Formula & Case & Method & Remark & Result \\
\hline
Rh(cod)Cp adsorbed on Rh(111) precovered with 10.2 H per nm² & 1.57 nm² cell, cod: 1,5-cyclooctadiene & optB88-vdW//rev-vdW-DF2 & the same calculation in rev-vdW-DF2 missed its lab check on clean surfaces & formation energy (against Rh(cod)Cp(g)) -1.33 eV; shift in adsorption energy vs. the clean surface (positive if weaker) 0.18 eV \\
amorphous indium gallium oxide (2:1 In:Ga) with one O replaced by F & O site with Ga–O = 1.90 Å and In–O = 2.03, 2.18 Å before defect formation, E_F = E_CBM, chemical potentials from ½F2 and ½O2 & DD-PBE0 & a learned potential made the glass; not checked against measurements; one site in one model; includes a lasting rearrangement of the glass & formation energy of the defect in the -1 charge state 0.09 eV \\
CH3CH adsorbed on Mo(110) & - & RPBE//rev-vdW-DF2 & the same calculation in rev-vdW-DF2 missed its lab check & formation energy relative to CH4(g) and H2(g) 1.62 eV \\
oxygen interstitial in low-density a-InGaZnO4 with a density of 5.53 g cm⁻³ & at a site where it rests at charge 0 as a peroxide ion, with O bonded to Ga at 1.86 Å, and O bonded to Zn at 2.12 Å, Zn at 2.14 Å, In at 2.22 Å, Fermi level at the conduction band minimum, against ½O2 & HISS & a learned potential made the glass; not checked against measurements, and a related check on crystals missed; one site in one model & formation energy of the defect in the 0 charge state 0.61 eV; formation energy of the defect in the -2 charge state -1.41 eV \\
Me-amd adsorbed on Ru(0001) & Me-amd: N,N'-dimethylacetamidinate & r2SCAN+rVV10//rev-vdW-DF2 & the same calculation in rev-vdW-DF2 missed its lab check & ΔE_form with CH4, NH3 and H2 gases as the energy reference 2.86 eV \\
amorphous indium zinc oxide (2:1 In:Zn) with one O replaced by N & in place of an O atom that was bonded to Zn at 1.96 and 2.04 Å and In at 2.13 and 2.20 Å, Fermi level at the bottom of the conduction band, with 1/2 N2 and 1/2 O2 as references & HSE06 (relaxed in HSE06) & a learned potential made the glass; not checked against measurements, and a related check on crystals missed; one site in one model & formation energy of the defect in the +1 charge state 5.54 eV; formation energy of the defect in the 0 charge state 4.96 eV; formation energy of the defect in the -1 charge state 4.23 eV \\
adsorbed Ir(CH2CHCH2)(CH2CHCH) on Ir(211) & - & optB88-vdW//rev-vdW-DF2 & the same calculation in rev-vdW-DF2 missed its lab check & formation energy relative to Ir(s), CH4(g) and H2(g) 3.47 eV \\
SiBrI2 on the silicon-terminated (021) surface of C49-phase TiSi2 (lattice parameters a < c < b) & - & r2SCAN+rVV10//rev-vdW-DF2 & the same calculation in rev-vdW-DF2 missed its lab check; the surface itself rearranges; an adsorbate has partly split; some starts fell apart, so it may be short-lived & ΔE_f [HBr(g)/SiH4(g)/HI(g)/H2(g) reference] -3.53 eV \\
O interstitial in amorphous In-Ga-Zn-O (In:Ga:Zn = 2:1:3) & at a site where it rests at charge 0 as a peroxide ion, with O bonded to Zn at 1.95 Å, Zn at 1.97 Å, Zn at 2.43 Å, and O bonded to Zn at 1.95 Å, In at 2.22 Å, Fermi level at the conduction band minimum, against ½O2 & DFT (r2SCAN) & a learned potential made the glass; not checked against measurements, and a related check on crystals missed; a single hole may be bound too weakly; one site in one model; a lower form of another sort isn't counted & formation energy of the defect in the -1 charge state 0.40 eV \\
O-site N dopant in amorphous InGaZnO (In/Ga/Zn = 1/4/1) & at an O site with original bond lengths of 1.82 and 1.83 Å (Ga–O) and 2.02 Å (Zn–O), E_F at the CBM, relative to ½N2 and ½O2 & hybrid DFT (HSE06) & a learned potential made the glass; not checked against measurements, and a related check on crystals missed; one site in one model & formation energy of the defect in the -1 charge state 3.80 eV \\
SiFN(CH3)2 adsorbed on the Si-terminated (112) surface of tetragonal MoSi2 & - & RPBE//rev-vdW-DF2 & the same calculation in rev-vdW-DF2 missed its lab check; the surface itself rearranges & formation energy with respect to gaseous CH4, NH3, SiH4, HF and H2 0.80 eV \\
Al(Me-amd)(C2H5) adsorbed on Al/Ir-terminated IrAl(110) & Me-amd: N,N'-dimethylacetamidinate & r2SCAN+rVV10//rev-vdW-DF2 & the same calculation in rev-vdW-DF2 missed its lab check & formation energy w.r.t. Al(s) + CH4(g) + NH3(g) + H2(g) 2.88 eV \\
Ni(cyclo[C(CHCH3)CHCHCHCH]) adsorbed on Si-terminated NiSi2(111) & - & r2SCAN+rVV10//rev-vdW-DF2 & the same calculation in rev-vdW-DF2 missed its lab check; a bond is so stretched that an adsorbate may be little more than its pieces & formation energy relative to Ni(s), CH4(g) and H2(g) 6.55 eV \\